DFT results

amorphous indium gallium zinc oxide with an atomic ratio of In:Ga:Zn = 4:1:1, In atom (bonded to 6 O; 2.62 Å from the defect) at interstitial H (charge -1; as a hydroxyl; nearest metals Zn at 2.2 Å, In at 2.4 Å, In at 2.6 Å, Ga at 2.7 Å and Zn at 3.2 Å)
functional: r²SCAN
remark: not checked against measurements; a learned potential made the glass; the structure isn't a minimum in HSE06; metals trap two of the electrons, and in HSE06 such forms are almost never as stable as charge +1; includes a lasting rearrangement of the glass; without the cell's charged background, about 0.2 eV higher per unit of positive charge; with the core hole its sign may differ
In 1s binding energy shift in the initial-state approximation, relative to the In mean in the pristine film: 0.08 eV
change in the atom's initial-state In 1s binding energy on introducing the defect: 0.27 eV

amorphous InGaZnO4, In atom (bonded to 5 O; to 6 O without the defect; 3.93 Å from the defect) at an O vacancy holding one H (charge -1; as H on metal; the missing O was bonded to 2 Ga and 1 Zn; nearest metals Zn at 1.6 Å, Ga at 1.8 Å, Ga at 1.9 Å, Zn at 3.2 Å and In at 3.3 Å)
functional: r²SCAN
remark: not checked against measurements; a learned potential made the glass; it may ionize in a larger cell; metals trap two of the electrons, and in HSE06 such forms are almost never as stable as charge +1; without the cell's charged background, about 0.2 eV higher per unit of positive charge; with the core hole its sign may differ
In 1s binding energy shift in the initial-state approximation, relative to the In mean in the pristine film: 0.33 eV
change in the atom's initial-state In 1s binding energy on introducing the defect: 0.04 eV

amorphous In-Ga-O with In:Ga = 3:1, In atom (bonded to 5 O; to 6 O without the defect; 2.51 Å from the defect) at an O vacancy (charge +2; the missing O was bonded to 2 In and 2 Ga; nearest metals In at 2.2 Å, Ga at 2.4 Å, In at 2.5 Å, Ga at 2.6 Å and Ga at 3.4 Å)
functional: r²SCAN
remark: not checked against measurements; a learned potential made the glass; includes a lasting rearrangement of the glass; without the cell's charged background, about 0.2 eV higher per unit of positive charge; with the core hole its sign may differ
In 1s binding energy shift in the initial-state approximation, relative to the In mean in the pristine film: -0.01 eV
change in the atom's initial-state In 1s binding energy on introducing the defect: -0.05 eV

amorphous indium gallium zinc oxide with an atomic ratio of In:Ga:Zn = 1:3:2, In atom (bonded to 6 O; 2.82 Å from the defect) at an O vacancy holding two H (charge +2; as one H on metal and a hydroxyl; the missing O was bonded to 1 In, 1 Ga and 2 Zn; nearest metals Ga at 1.7 Å, Zn at 2.1 Å, Zn at 2.3 Å, In at 2.8 Å and Ga at 3.5 Å)
functional: r²SCAN
remark: not checked against measurements; a learned potential made the glass; without the cell's charged background, about 0.2 eV higher per unit of positive charge; with the core hole its sign may differ
In 1s binding energy shift in the initial-state approximation, relative to the In mean in the pristine film: 0.17 eV
change in the atom's initial-state In 1s binding energy on introducing the defect: 0.02 eV

amorphous indium gallium zinc oxide with an atomic ratio of In:Ga:Zn = 2:1:1, In atom (bonded to 5 O; 3.68 Å from the defect) at interstitial H (charge -1; as a hydroxyl; nearest metals Ga at 2.4 Å, Zn at 2.5 Å, In at 2.6 Å, Zn at 2.7 Å and Ga at 3.1 Å)
functional: r²SCAN
remark: not checked against measurements; a learned potential made the glass; metals trap two of the electrons, and in HSE06 such forms are almost never as stable as charge +1; includes a lasting rearrangement of the glass; without the cell's charged background, about 0.2 eV higher per unit of positive charge; with the core hole its sign may differ
In 1s binding energy shift in the initial-state approximation, relative to the In mean in the pristine film: -0.23 eV
change in the atom's initial-state In 1s binding energy on introducing the defect: -0.05 eV

amorphous In-Ga-O with In:Ga = 1:1, In atom (with a share of the trapped electrons; neighbours O at 2.09, 2.19, 2.29 and 2.38 Å; nearest metal In at 2.87 Å; 1.55 Å from the defect) at an O vacancy (charge 0; the missing O was bonded to 2 In and 1 Ga; nearest metals In at 1.6 Å, In at 1.8 Å, Ga at 2.2 Å, Ga at 3.6 Å and Ga at 3.7 Å)
functional: r²SCAN
remark: not checked against measurements; a learned potential made the glass; with the core hole its sign may differ
In 1s binding energy shift in the initial-state approximation, relative to the In mean in the pristine film: 0.04 eV
change in the atom's initial-state In 1s binding energy on introducing the defect: 0.31 eV

amorphous indium gallium zinc oxide with an atomic ratio of In:Ga:Zn = 3:1:1, In atom (bonded to 5 O and 1 H; to 5 O without the defect; 2.00 Å from the defect) at an O vacancy holding one H (charge -1; as H on metal; the missing O was bonded to 2 In and 1 Zn; nearest metals Ga at 1.1 Å, Zn at 1.8 Å, Zn at 2.0 Å, In at 3.3 Å and Zn at 3.4 Å)
functional: r²SCAN
remark: not checked against measurements; a learned potential made the glass; it may ionize in a larger cell; metals trap two of the electrons, and in HSE06 such forms are almost never as stable as charge +1; without the cell's charged background, about 0.2 eV higher per unit of positive charge; with the core hole its sign may differ
In 1s binding energy shift in the initial-state approximation, relative to the In mean in the pristine film: 0.10 eV
change in the atom's initial-state In 1s binding energy on introducing the defect: 0.48 eV

amorphous indium gallium zinc oxide with an atomic ratio of In:Ga:Zn = 3:1:2, In atom (bonded to 5 O; to 6 O without the defect; 2.47 Å from the defect) at an O vacancy holding one H (charge -1; as H on metal; the missing O was bonded to 3 In and 1 Zn; nearest metals Zn at 1.7 Å, In at 2.1 Å, In at 2.4 Å, In at 2.5 Å and In at 3.5 Å)
functional: r²SCAN
remark: not checked against measurements; a learned potential made the glass; it may ionize in a larger cell; metals trap two of the electrons, and in HSE06 such forms are almost never as stable as charge +1; without the cell's charged background, about 0.2 eV higher per unit of positive charge; with the core hole its sign may differ
In 1s binding energy shift in the initial-state approximation, relative to the In mean in the pristine film: 0.10 eV
change in the atom's initial-state In 1s binding energy on introducing the defect: 0.36 eV

amorphous In2O3, In atom (bonded to 5 O; 3.67 Å from the defect) at interstitial H (charge -1; as a hydroxyl; nearest metals In at 2.9 Å, In at 2.9 Å, In at 2.9 Å, In at 3.0 Å and In at 3.0 Å)
functional: r²SCAN
remark: not checked against measurements; a learned potential made the glass; it may ionize in a larger cell; metals trap two of the electrons, and in HSE06 such forms are almost never as stable as charge +1; includes a lasting rearrangement of the glass; without the cell's charged background, about 0.2 eV higher per unit of positive charge; with the core hole its sign may differ
In 1s binding energy shift in the initial-state approximation, relative to the In mean in the pristine film: 0.05 eV
change in the atom's initial-state In 1s binding energy on introducing the defect: -0.09 eV

amorphous indium gallium zinc oxide with an atomic ratio of In:Ga:Zn = 10:1:1, In atom (bonded to 6 O; 3.91 Å from the defect) at an O vacancy (charge 0; the missing O was bonded to 2 In and 1 Zn; nearest metals In at 1.7 Å, In at 1.9 Å, Zn at 2.1 Å, In at 3.4 Å and In at 3.5 Å)
functional: r²SCAN
remark: not checked against measurements; a learned potential made the glass; it may ionize in a larger cell; with the core hole its sign may differ
In 1s binding energy shift in the initial-state approximation, relative to the In mean in the pristine film: 0.29 eV
change in the atom's initial-state In 1s binding energy on introducing the defect: 0.11 eV

amorphous indium gallium zinc oxide with an atomic ratio of In:Ga:Zn = 5:1:3, In atom (bonded to 6 O; to 5 O without the defect; 3.40 Å from the defect) at an O vacancy (charge +2; the missing O was bonded to 3 In and 1 Zn; nearest metals In at 2.3 Å, In at 2.7 Å, Zn at 2.7 Å, In at 2.8 Å and In at 3.4 Å)
functional: r²SCAN
remark: not checked against measurements; a learned potential made the glass; includes a lasting rearrangement of the glass; without the cell's charged background, about 0.2 eV higher per unit of positive charge; with the core hole its sign may differ
In 1s binding energy shift in the initial-state approximation, relative to the In mean in the pristine film: 0.25 eV
change in the atom's initial-state In 1s binding energy on introducing the defect: 0.04 eV

amorphous In-Ga-Zn oxide (In:Ga:Zn = 2:1:3), In atom (bonded to 5 O; 2.61 Å from the defect) at an O vacancy holding one H (charge +1; as H on metal; the missing O was bonded to 1 In, 2 Ga and 1 Zn; nearest metals Ga at 1.8 Å, Zn at 2.0 Å, Ga at 2.3 Å, In at 2.6 Å and In at 3.3 Å)
functional: r²SCAN
remark: not checked against measurements; a learned potential made the glass; without the cell's charged background, about 0.2 eV higher per unit of positive charge; with the core hole its sign may differ
In 1s binding energy shift in the initial-state approximation, relative to the In mean in the pristine film: 0.00 eV
change in the atom's initial-state In 1s binding energy on introducing the defect: 0.07 eV

amorphous In-Zn-O with In:Zn = 1:1, In atom (bonded to 4 O and 1 H; to 5 O without the defect; 1.79 Å from the defect) at interstitial H (charge -1; as H on metal; nearest metals Zn at 1.7 Å, In at 1.8 Å, Zn at 2.7 Å, Zn at 2.8 Å and Zn at 2.8 Å)
functional: r²SCAN
remark: not checked against measurements; a learned potential made the glass; usually not the lowest form at this charge; without the cell's charged background, about 0.2 eV higher per unit of positive charge; with the core hole its sign may differ
In 1s binding energy shift in the initial-state approximation, relative to the In mean in the pristine film: 0.27 eV
change in the atom's initial-state In 1s binding energy on introducing the defect: -0.29 eV

amorphous In-Ga-Zn oxide (In:Ga:Zn = 1:1:2), In atom (bonded to 6 O; 2.77 Å from the defect) at interstitial H (charge -1; as a hydroxyl; nearest metals Zn at 2.4 Å, Zn at 2.5 Å, Zn at 2.6 Å, In at 2.8 Å and Zn at 3.1 Å)
functional: r²SCAN
remark: not checked against measurements; a learned potential made the glass; it may ionize in a larger cell; metals trap two of the electrons, and in HSE06 such forms are almost never as stable as charge +1; without the cell's charged background, about 0.2 eV higher per unit of positive charge; with the core hole its sign may differ
In 1s binding energy shift in the initial-state approximation, relative to the In mean in the pristine film: -0.31 eV
change in the atom's initial-state In 1s binding energy on introducing the defect: -0.04 eV

amorphous indium gallium zinc oxide with an atomic ratio of In:Ga:Zn = 5:1:6, In atom (bonded to 5 O; to 6 O without the defect; 2.34 Å from the defect) at an O vacancy (charge 0; the missing O was bonded to 3 In and 1 Zn; nearest metals In at 1.5 Å, Zn at 1.8 Å, In at 2.3 Å, In at 2.9 Å and Zn at 3.3 Å)
functional: r²SCAN
remark: not checked against measurements; a learned potential made the glass; with the core hole its sign may differ
In 1s binding energy shift in the initial-state approximation, relative to the In mean in the pristine film: 0.40 eV
change in the atom's initial-state In 1s binding energy on introducing the defect: 0.38 eV

amorphous indium gallium zinc oxide with an atomic ratio of In:Ga:Zn = 4:2:3, In atom (neighbours O at 2.10, 2.11, 2.13, 2.15 and 2.26 Å; nearest metal Ga at 3.10 Å; 2.26 Å from the defect) at an O vacancy (charge +2; the missing O was bonded to 4 In; nearest metals In at 2.3 Å, In at 2.3 Å, In at 2.6 Å, In at 2.6 Å and In at 3.3 Å)
functional: r²SCAN
remark: not checked against measurements; a learned potential made the glass; without the cell's charged background, about 0.2 eV higher per unit of positive charge; with the core hole its sign may differ
In 1s binding energy shift in the initial-state approximation, relative to the In mean in the pristine film: 0.47 eV
change in the atom's initial-state In 1s binding energy on introducing the defect: 0.47 eV